Compound; Space group; Case; Theory; Remark; Result; measured
Al4P2AsSb; P-42m; -; r²SCAN; -; "volumetric mass density 3.289 g/cc; mean nearest-neighbour distance 2.441 Å; cell parameter a 5.696 Å; c-axis length 5.704 Å; average distance from the Al site to its 4 nearest neighbors 2.470 Å"; -
Sn2ZrGeS4Se4; C2; -; r²SCAN; -; "volumetric mass density 3.899 g/cc; mean nearest-neighbour distance 2.378 Å; cell parameter a 8.486 Å; length of lattice vector b 10.02 Å; c-axis length 8.470 Å; angle β between the conventional lattice vectors a and c 91.65 degrees"; -
Cu2Sb; P4/nmm; -; r²SCAN; -; "volumetric mass density 8.519 g/cc; mean nearest-neighbour distance 2.594 Å; cell parameter a 4.001 Å; c-axis length 6.061 Å; average distance from the Cu site to its first coordination shell 2.697 Å"; density = 8.42 g/cm³ (cuprostibite, calculated from cell, natural mineral, X-ray), a = 4.001, c = 6.104 Å (C38 (Cu2Sb type))
Ga3N2P; Imm2; -; GGA-PBE; -; "volumetric mass density 5.160 g/cc; mean nearest-neighbour distance 2.041 Å; cell parameter a 3.438 Å; length of lattice vector b 10.36 Å; c-axis length 4.848 Å; average distance from the Ga site to its first coordination shell 2.017 Å"; -
Sc3GaN4; C2/c; -; GGA-PBEsol; -; "volumetric mass density 5.028 g/cc; mean nearest-neighbour distance 2.191 Å; cell parameter a 6.252 Å; length of lattice vector b 12.51 Å; c-axis length 5.384 Å; angle β between the conventional lattice vectors a and c 125.1 degrees"; -
Sn2GeSe3; P-3m1; -; GGA-PBE; -; "volumetric mass density 5.840 g/cc; mean nearest-neighbour distance 2.938 Å; cell parameter a 4.176 Å; c-axis length 10.30 Å; average distance from the Se site to its 6 nearest neighbors 2.961 Å"; -
ZnSiO3; Cm; -; GGA-PBEsol; -; "volumetric mass density 4.721 g/cc; mean nearest-neighbour distance 1.742 Å; cell parameter a 11.94 Å; length of lattice vector b 2.812 Å; c-axis length 6.214 Å; angle β between the conventional lattice vectors a and c 107.4 degrees"; ZnSiO3 (amorphous): density = 3.86 g/cm³ (glass)
MoSn; P6_3mc; -; GGA-PBEsol; -; "volumetric mass density 8.080 g/cc; mean nearest-neighbour distance 2.632 Å; cell parameter a 4.371 Å; c-axis length 10.66 Å; average distance from the Mo site to its 4 nearest neighbors 2.679 Å"; -
rock salt LaAs; -; ε_biax = -3% in the (001) plane; GGA-PBEsol; -; "volumetric mass density 6.557 g/cc; mean nearest-neighbour distance 2.965 Å; minimum distance from La to its nearest neighbors 2.965 Å; maximum first-shell bond length around lanthanum 3.080 Å; out-of-plane strain ε⊥ for the (001) orientation 0.785 %"; -
Hf2ZrSiO8; P2; -; GGA-PBE; -; "volumetric mass density 6.510 g/cc; mean nearest-neighbour distance 1.927 Å; cell parameter a 5.487 Å; length of lattice vector b 5.515 Å; c-axis length 5.775 Å; angle β between the conventional lattice vectors a and c 118.1 degrees"; -
FeCoMn; P3m1; -; GGA-PBEsol; doubtful; "volumetric mass density 9.345 g/cc; mean nearest-neighbour distance 2.402 Å; cell parameter a 2.420 Å; c-axis length 5.948 Å; average distance from the Mn site to its 12 nearest neighbors 2.416 Å"; -
CdZn3O4; Amm2; -; GGA-PBE; -; "volumetric mass density 5.484 g/cc; mean nearest-neighbour distance 2.013 Å; cell parameter a 3.349 Å; length of lattice vector b 8.010 Å; c-axis length 8.411 Å; average distance from the Cd site to its 4 nearest neighbors 2.200 Å"; -
Ti4O7Te; Pmm2; -; GGA-PBEsol; -; "volumetric mass density 4.369 g/cc; mean nearest-neighbour distance 1.948 Å; cell parameter a 3.001 Å; length of lattice vector b 3.759 Å; c-axis length 14.52 Å; average distance from the Ti site to its first coordination shell 2.058 Å"; -
Nb2CoCu; P4/mmm; -; GGA-PBEsol; -; "volumetric mass density 8.915 g/cc; mean nearest-neighbour distance 2.652 Å; cell parameter a 4.353 Å; c-axis length 3.031 Å; average distance from the Nb site to its 8 nearest neighbors 2.652 Å"; -
Sc4In3N7; R-3m; R-3m-type order, 14% pairs of dissimilar atoms; GGA-PBE; -; "volumetric mass density 6.066 g/cc; mean nearest-neighbour distance 2.292 Å; cell parameter a 3.257 Å; c-axis length 55.63 Å"; -
rock salt NbC; Fm-3m; -; r²SCAN; -; "volumetric mass density 7.745 g/cc; mean nearest-neighbour distance 2.241 Å; cell parameter a 4.481 Å; average distance from the Nb site to its 6 nearest neighbors 2.241 Å"; density = 7.82 g/cm³ (cubic, 298 K), a = 4.469 Å (NaCl type, 293 K)
SnSiSe4; I-4; -; r²SCAN; -; "volumetric mass density 4.339 g/cc; mean nearest-neighbour distance 2.325 Å; cell parameter a 6.033 Å; c-axis length 9.730 Å; average distance from the Si site to its 4 nearest neighbors 2.277 Å"; -
ErMn2AlAs; I4mm; -; GGA-PBEsol; -; "volumetric mass density 7.743 g/cc; mean nearest-neighbour distance 2.525 Å; cell parameter a 3.898 Å; c-axis length 10.70 Å; average distance from the Er site to its 16 nearest neighbors 3.171 Å"; -
antifluorite Ag2Te; Fm-3m; -; LDA; -; "volumetric mass density 8.281 g/cc; mean nearest-neighbour distance 2.817 Å; cell parameter a 6.506 Å; average distance from the Ag site to its 4 nearest neighbors 2.817 Å"; density = 8 g/cm³ (β, cubic, X-ray), a = 6.57 Å (cubic high-temperature)
HfZrSe4; Pmmn; -; GGA-PBE; -; "volumetric mass density 6.734 g/cc; mean nearest-neighbour distance 2.685 Å; cell parameter a 4.630 Å; length of lattice vector b 4.630 Å; c-axis length 13.47 Å; average distance from the Se site to its 2 nearest neighbors 2.686 Å"; -
Ga2NAs; P3m1; -; GGA-PBEsol; -; "volumetric mass density 5.700 g/cc; mean nearest-neighbour distance 2.090 Å; cell parameter a 3.569 Å; c-axis length 6.032 Å; average distance from the N site to its 4 nearest neighbors 2.077 Å"; -
ZrTaInC; P-6m2; -; r²SCAN; -; "volumetric mass density 9.881 g/cc; mean nearest-neighbour distance 2.444 Å; cell parameter a 3.230 Å; c-axis length 14.85 Å; average distance from the Ta site to its 3 nearest neighbors 2.199 Å"; -
MnFe2CoPd2; P2/m; -; GGA-PBE; -; "volumetric mass density 9.006 g/cc; mean nearest-neighbour distance 2.516 Å; cell parameter a 4.426 Å; length of lattice vector b 2.807 Å; c-axis length 6.641 Å; angle β between the conventional lattice vectors a and c 101.5 degrees"; -
TaSi3C4; P3m1; -; GGA-PBE; -; "volumetric mass density 5.675 g/cc; mean nearest-neighbour distance 1.929 Å; cell parameter a 3.151 Å; c-axis length 10.66 Å; average distance from the Ta site to its 4 nearest neighbors 2.079 Å"; -